Simulation summary

With r²SCAN+D3(BJ), we obtain for MgLa2TiO6 (C2/m) (+2.4% uniaxial strain along [001]) a min. optical phonon freq. at Γ (imag. as negative) of 77.26 cm-1, an average high-frequency dielectric constant of 4.870 and a direction-averaged n(0) of 2.207.